Co2(SO4)2(OH)·H2O [P1] / r2SCAN+U / density: 3.35 g/cm3 / energy relative to competing phases: 35 meV per atom
Sr2Ca3Y4O11 [C2/m] / PBE / calculated minimum direct energy gap: 3.65 eV
CrB-type ScSi / PBE / volume: 18.1 Å3/atom
Cs2Ga2GeAs4 [C2/c] / r2SCAN / density: 4.78 g/cm3 / energy relative to competing phases: 25 meV per atom / cohesive energy: 2.97 eV per atom
Li4BO2I3 [Cm] / PBE / volume: 25.1 Å3/atom
LiFeNbO4 [Imm2] / r2SCAN+U / maximum magnetic moment on an individual atom: 3.42 μ_B / μ_0M_s: 0.00 T / energy advantage of parallel spin alignment over the best alternative arrangement: -35.1 meV per magnetic atom
CsAu2Sb [P4/nmm] / r2SCAN+rVV10 / magnetic moment per atom: 0.00 μ_B/atom
Tc2NiBe3 [P63/mmc] / r2SCAN / rigidity modulus: 150 GPa / elastic modulus (E): 374 GPa
LuSb3F12 [Cm], gap: HSE06, wavelength: 589, thickness: 500 / r2SCAN+D3 / calculated Kane energy EP of the lowest direct interband transition: 1.07 eV
DyPt2ZnSi [P4/nmm] / PBE (remark: 4f moments left out) / magnetic moment per atom: 0.00 μ_B/atom
beta-LiGaO2 / HSE06 / E_f: -2.12 eV per atom
LuTaTc2 [P4/mmm] / r2SCAN / magnetic moment per atom: 0.00 μ_B/atom
IrP3H3 [C2/m] / HSE06 / calculated minimum direct energy gap: 2.68 eV
Mn5O8 [C2/m] / r2SCAN+rVV10 / density: 5.05 g/cm3 / energy relative to competing phases: -11 meV per atom / cohesive energy: 5.21 eV per atom; vs lab value: density = 4.85 g/cm³ (monoclinic, 293 K)
ReO2 [Fm-3m], no spin / PBE / density: 12.38 g/cm3 / cohesive energy: 5.63 eV per atom / density of states at the Fermi level: 1.40 per eV per atom; vs lab value: ReO2 (phase not stated): density = 11.4 g/cm³ (orthorhombic)
TiFeBe4 [F-43m] / r2SCAN / maximum magnetic moment on an individual atom: 1.17 μ_B / μ_0M_s: 0.00 T / absolute spin polarisation at the Fermi level: 99 %